Simulation summary

* aqueous [Cu(C2H2O2S)(H2O)2]⁻, distorted T-shaped, singlet, ligand bound by 1 thiol S; ligand, in any protonation state: thioglycolate: B3LYP-D4/C-PCM with no outer waters O-H bond length of the most positive H 0.971 Å, zero-point energy 236.9 kJ/mol, coordination number of Cu 3
* Ge(111), with one H on each top Ge atom, after replacing 2.4 H per nm² by I, 1.25 nm² cell: HSE06//r2SCAN+rVV10 (remark: r2SCAN+rVV10 missed its lab check on level shifts) shift of the vacuum level from the unmodified surface (against the potential deep in the slab) 0.67 eV
* (010) face of orthorhombic NiSi (Pnma, b shortest), initially bare, with bromine adsorbed at an areal density of 14.2 atoms nm⁻², reaction Br(g) → Br(surface), 1.13 nm² cell: rev-vdW-DF2//r2SCAN+rVV10 (remark: not checked against measurements; a rebuilt layer, which a real surface needn't reach; the starting surface has a lower form) mean reaction energy (from zero up to this coverage) -2.51 eV
* one Ta atom on suspended single-layer 1T-SnS2 with a closest-spaced pair of V_S, one per face: r2SCAN+rVV10 (remark: this method missed its lab check) energy relative to the free atom (at the transition state for passing through) -6.63 eV, energy relative to bulk Ta (at the transition state for passing through) 1.68 eV, energy relative to an adatom on the pristine sheet (at the transition state for passing through) 0.43 eV
* V_N near the Al2O3/GaN(0001) interface, 0.9 Å into the GaN from interface 2, the N face, (000-1), of GaN against Al2O3, at a site bonded to 1 Al + 3 Ga: HISS (remark: one site in one model; not converged with the cell's size; the same calculation in HSE06 missed its lab check) transition level above valence band of GaN (+3/+1) 1.17 eV
* SiCl2OCH(CH3)2 adsorbed on Si-terminated C54-TiSi2(111): r2SCAN+rVV10//rev-vdW-DF2 (remark: the same calculation in rev-vdW-DF2 missed its lab check) formation energy (against CH4(g), H2O(g), SiH4(g), HCl(g) and H2(g)) -1.41 eV
* [Ni(CHN4)(H2O)5]⁺(aq), octahedral, triplet, ligand bound by 1 ring N; ligand, in any protonation state: tetrazolate: ωB97M-V/SMD//B3LYP-D4 with no outer waters intrinsic atomic orbital charge on Ni 1.39 e, intrinsic atomic orbital charge on the tetrazolate ligand -0.78 e, mean intrinsic atomic orbital charge per water ligand 0.08 e, intrinsic atomic orbital charge on the most positive H 0.435 e, spin population on Ni 1.76
* gaseous TaCl5(NCMe)⁻, doublet, anion of: (acetonitrile)pentachlorotantalum: ωB97X-D3(BJ) largest Cl-Ta-N angle 180 degrees
* sinoite (disilicon dinitride oxide), Cu_Si, in its lowest form at each charge: DD-r2SCAN (remark: not checked against measurements) transition level above valence band (-2/-3) 6.94 eV, pressure coefficient of the transition level's height above the valence band (-2/-3) 19 meV/GPa, pressure coefficient of the transition level's depth below the conduction band (-2/-3) 44 meV/GPa
* the gas-phase reaction GaCl2(OSiH3) → GaCl(OSiH3) + Cl: a collision-limit estimate on r2SCAN-D4//PBE0-D3(BJ) (remark: not checked against measurements) log10 of an upper bound on the high-pressure rate constant in s⁻¹ (200 °C) -27.4, log10 of an upper bound on the high-pressure rate constant in s⁻¹ (300 °C) -19.7, log10 of an upper bound on the high-pressure rate constant in s⁻¹ (400 °C) -14.3
* net reaction Mo(C6H6)(CO)3(gas) + 6 HCOOH(gas) → Mo(solid) + 15 CO(gas) + 9 H2(gas): ωB97M-V with measured sublimation enthalpies (remark: this method missed its lab check) reaction enthalpy at 298 K 9.78 eV
* gaseous PFBr2, name: dibromofluorophosphine: ωB97X-D3(BJ) Hirshfeld charge on the P atom 0.26 e, Hirshfeld charge on the F atom -0.12 e, Hirshfeld charge on each Br atom -0.07 e
* gaseous VF5, name: vanadium pentafluoride: ωB97M-V//ωB97X-D3(BJ) (remark: not checked against measurements) adiabatic ionization energy 12.97 eV, vertical electron affinity 3.88 eV, adiabatic electron affinity 4.49 eV, anion vertical detachment energy 5.04 eV
* Ta(NH)Cl* → TaCl* + NH* on the N-terminated ε-TaN(10-11) surface: harmonic transition-state theory on rev-vdW-DF2 (remark: this method missed its lab check on barriers; the saddle has no imaginary mode on a rigid slab) log10 of the forward rate constant in s⁻¹ (200 °C) 4.4, log10 of the forward rate constant in s⁻¹ (300 °C) 5.8, log10 of the forward rate constant in s⁻¹ (400 °C) 6.8, log10 of the backward rate constant in s⁻¹ (300 °C, per site at unit coverages) 7.9
* orthorhombic Pt7Zn12 (Pbam): r2SCAN+rVV10//rev-vdW-DF2 (remark: not checked against measurements) energy of formation -0.53 eV/atom
* interstitial F in a stack of monoclinic HfO2(010) between TiN(001) electrodes with 7.5 more O per nm², 0.6 Å from the electrode's outer plane at interface 1, 9.4×10¹³ per cm²: LAK (remark: one site in one model) number of Bader electrons that the electrode gains from the defect -0.92, Bader charge of the F atom -0.81 e
* reduced-density amorphous InGaZnO4 (ρ = 4.75 g cm⁻³), O vacancy holding one H (charge 0; as H on metal; the missing O was bonded to 1 Ga and 3 Zn; nearest metals Ga at 1.6 Å, Zn at 1.8 Å, Zn at 2.2 Å, Zn at 3.7 Å and Zn at 3.8 Å): DFT-HSE06 (remark: not checked against measurements; a learned potential made the glass) energy relative to the mean of the two neighbouring charge states (positive if this form is never stable) 0.73 eV
* molecular O2 interstitial defect in amorphous GaZnO (Ga/Zn = 2/1), at a site beside a void where it rests at charge 0 as a triplet O2 molecule, with O bonded to no metal, and O bonded to no metal, Fermi level at the conduction band minimum, against O2 gas: DD-PBE0 (remark: a learned potential made the glass; not checked against measurements, and a related check on crystals missed; without dispersion; one site in one model) formation energy (charge 0) 0.19 eV, formation energy (charge -1) -1.20 eV, formation energy (charge -2) -2.16 eV
* Si0.5Ge0.5(100)-(2×1) slab with every dimer atom bonded to a single H, etch step (*Ge)(*GeH)(*Si)SiH + HF(g) + H2O(g) → (*Ge)(*GeH)(*Si)SiF + H2(g) + H2O(g) (HF replacing H, with H2O as the proton's relay), at a site where one Si atom starts bonded to H at 1.49, Si at 2.36, Ge at 2.40, Ge at 2.45 Å, 1.22 nm² cell: ωB97M-V//r2SCAN+rVV10 with a CCSD(T) cluster correction (remark: not checked against measurements; one random arrangement of the alloy) co-adsorption energy of both molecules before reaction (negative if bound) -0.66 eV, reaction energy (from the separated reactants to the separated products) -0.93 eV, reaction energy (from the separated reactants to the adsorbed products, before desorption) -1.34 eV, desorption energy of both gaseous products 0.41 eV
* Si dangling bond back-bonded to three C atoms near the SiO2/4H-SiC(11-20) interface, 0.8 Å into the 4H-SiC from interface 2, total charge 0, reaction: Si-H → bare Si + H in a nearby bond: r2SCAN + transition-state theory with a kT/h prefactor (remark: one path at one site in one model; the bonds that change differ from those named; an end point may not be fully relaxed; a higher saddle may be missing; more than one step, with one saddle converged; the same calculation in HSE06 missed its lab check) log10 of the zero-point-corrected forward rate per second (at 125 °C) -40.3, log10 of the zero-point-corrected forward rate per second (at 400 °C) -18.4
* polar orthorhombic (Pca21) HfO2 with Y on 6.25% of the cation sites and compensating vacancies on 1.56% of the O sites, (001) film at +2% biaxial strain, one quasi-random Hf30Y2O63 cell, single domain, axis 1 the long one and 3 along the polarization as counted from fluorite: DFT-r2SCAN (remark: not checked against measurements) piezoelectric constant e33 -2.02 C/m², piezoelectric constant e31 -3.43 C/m², piezoelectric constant e32 -1.91 C/m², piezoelectric constant e15 -0.68 C/m², piezoelectric constant e24 0.34 C/m²
* amorphous In-Ga-Zn-O (In:Ga:Zn = 5:1:6), In atom (neighbours O at 2.06, 2.09, 2.22, 2.23 and 2.35 Å; nearest metal Zn at 3.26 Å; 2.27 Å from the defect) at an O vacancy (charge +1; the missing O was bonded to 4 In; nearest metals In at 1.7 Å, In at 2.2 Å, In at 2.3 Å, In at 2.4 Å and Zn at 3.7 Å): DFT-r2SCAN (remark: not checked against measurements; a learned potential made the glass; it may ionize in a larger cell; this method's Ga and In couplings were 30 to 70% too small in two measured radicals; the isotropic part lacks core polarization; this form is never the stable one in HSE06) isotropic ¹¹⁵In hyperfine coupling 236 MHz, principal ¹¹⁵In hyperfine value (smallest in size) 236 MHz, principal ¹¹⁵In hyperfine value (middle in size) 236 MHz, principal ¹¹⁵In hyperfine value (largest in size) 237 MHz
* clean AlN(10-10), reaction Hf(NMe2)4 → Hf(NMe2)3* + NMe2* (dissociative adsorption), 0.93 nm² cell: transition-state theory on rev-vdW-DF2//r2SCAN+rVV10 (remark: r2SCAN+rVV10 missed its lab check on barriers; a barrierless path may exist; a higher saddle may lie on the way; a lower path may exist; crowded by its periodic images; the saddle covers only a later part of the step) log10 of the rate constant of crossing the barrier in s⁻¹ (from the start of the path, 100 °C) 10.3, log10 of the rate constant of crossing the barrier in s⁻¹ (from the start of the path, 200 °C) 10.8, log10 of the rate constant of crossing the barrier in s⁻¹ (from the start of the path, 300 °C) 11.2, log10 of the rate constant of crossing the barrier in s⁻¹ (from the start of the path, 400 °C) 11.5
* amorphous In-Ga-Zn oxide (In:Ga:Zn = 4:1:1), O atom (of a hydroxyl; neighbours Zn at 2.02 Å (which has 4 O), In at 2.25 Å (5 O), In at 2.40 Å (5 O); H at 0.992 Å; 0.99 Å from the defect) at interstitial H (charge +1; as a hydroxyl; nearest metals Zn at 2.5 Å, In at 2.6 Å, Ga at 2.6 Å, In at 2.7 Å and In at 3.0 Å): r2SCAN ΔSCF (remark: a learned potential made the glass; without the cell's charged background, about 0.2 eV higher per unit of positive charge) core-level O 1s binding-energy shift (relative to its element's mean in the defect-free film) 1.48 eV